DFT results

* In₄TeS₃ in Pm: DFT (PBEsol) compression modulus 32 GPa
* Ti4WGe3 in I4/mcm, (101) surface, 9.0 Å film: optB88-vdW (remark: doubtful: it includes the strain energy of another functional's geometry) specific surface energy 1.96 J/m²
* WPd8 in I4/mmm, (100) surface, 8.2 Å film: SG4 E_vac − EF 4.76 eV
* U₃CeB₃C₅ in Pmm2: r2SCAN meta-GGA ρ 10.97 g/cm³, mean nearest-neighbour distance 1.814 Å, lattice constant a 3.280 Å, lattice parameter b 3.679 Å, lattice constant c 11.88 Å, average nearest-neighbor distance around U (CN = 11) 2.612 Å
* Ga₄P₃Sb in R3m, neutral missing P atom (v_{P}) (site 2 of 3), 32-atom simulation cell: r2SCAN meta-GGA average displacement of first-nearest-neighbor atoms away from the defect site -0.233 Å, largest displacement magnitude among host-lattice atoms 0.680 Å
* AlBN₂ in P3m1: LAK cell volume per atom 8.3 Å³ per atom
* Sn₃Au₃Ca in P2₁/m: PET-MAD-S 1.6 (machine-learned potential) (remark: without LO-TO splitting) highest-frequency Γ mode without LO–TO splitting 164 1/cm
* V2NbMoTe8 in Pmm2, Mn substituting for V (site 1 of 2), 1 in 4: r²SCAN+rVV10 lattice constant a 3.660 Å, lattice parameter b 13.59 Å, lattice constant c 6.329 Å, average bond length at the dopant site (6 nearest neighbors) 2.709 Å, relative change in mean atomic volume 0.260 %
* Ta₃B₂ in P4/mbm, Fe on the Ta site (Fe_{Ta}) (12-fold site), 1-in-18 replacement: r2SCAN meta-GGA lattice constant a 6.148 Å, lattice constant c 3.274 Å, average bond length at the dopant site (12 nearest neighbors) 2.676 Å, relative change in mean atomic volume -1.489 %
* Sn₂CdZnPb₄Te₈ in I4/mmm: PET-OMat-S (machine-learned potential) heat of formation -0.30 eV/atom
* Gd2O3 in Ia-3, P substituting for O, 1 in 24: r2SCAN meta-GGA net spin magnetisation per cell 113 μ_B, largest local spin magnetic moment μ_spin 6.924 μ_B
* PdTa₅ in P4/mmm: EAM (force field) cell volume per atom 17.9 Å³ per atom